Interstitial O in wurtzite AlN in P63mc (charge -1, spin 1/2, about Cs symmetry, nucleus: Al with 5 N at 1.92 to 2.05 Å, 2.05 Å from the atom with the most spin) was studied in PBEsol on HSE06 geometries (remark: this charge is never the stable one), where its e²qQ/h of ²⁷Al equals 1.53 MHz and its Voronoi spin population of the atom equals 0.020 electrons.
Within HSE06, a vacancy of Al next to a vacancy of O in θ-Al2O3 in C2/m (charge -2, spin 1/2, on the Al site with 4 O at a mean 1.77 Å and the O site with 3 Al at a mean 1.83 Å, about Cs symmetry, nucleus: Al with 6 O at 1.81 to 2.08 Å, part of the defect, 7.49 Å from the atom with the most spin) is found to have an e²qQ/h of ²⁷Al of -12.0 MHz, a quadrupole asymmetry parameter of 0.53 and a Voronoi spin population of the atom of 0.000 electrons.